NbCoLiO4 (P4_322, No. 95) | optB88-vdW (remark: doubtful: it includes the strain energy of another functional's geometry) | ΔEf -2.24 eV per atom
Zr3Hf2O10 (R-3m, No. 166), +3% biaxial strain parallel to (0001) | TPSS | average electron effective mass 0.91 m_e
MgCd2ZnSe4 (I-4) | PBE | hole effective mass (harmonic mean over directions) 0.267 m_e
TaF5 (I4/m, No. 87) | PET-OMat-S+D3(BJ) (machine-learned potential) | incompressibility 24 GPa
AlZr3 (Pm-3n, No. 223) | PBEsol | crystal density 6.072 g/cm^3 | mean distance to the closest neighbouring atom 2.820 Å | a 5.479 Å | average Zr-site bond length (14 nearest neighbors) 3.183 Å; vs experimental value: AlZr3 (Pm-3m): density 5.971 g/cm³ (X-ray density)
SrFeF4 (Cmc21) | PBE+U | average volume per atom 14.9 A^3/atom
rocksalt ScN (Fm-3m, No. 225), [110], [001] shear strain component = +2.25% | r²SCAN | energy relative to the unstrained structure 3.228 meV per atom | τ_shear 4.012 GPa
moganite (SiO2), under uniaxial strain of -1% in the [001] direction | r²SCAN | average electron effective mass 0.49 m_e; vs experimental value: SiO2 (amorphous): electron mass 0.5 m_e (film, tunnelling effective mass, thermally grown thin oxide, Fowler-Nordheim tunnelling)